| compound | symmetry | theory | remark | mixing enthalpy with respect to P3m1 MgHfN$_{2}$ and P3m1 CdHfN$_{2}$ [meV/atom] |
|---|---|---|---|---|
| Cd$_{2}$Hf$_{3}$MgN$_{6}$ | P31m | rSCAN | doubtful: it includes the strain energy of another functional's geometry | 0.767 |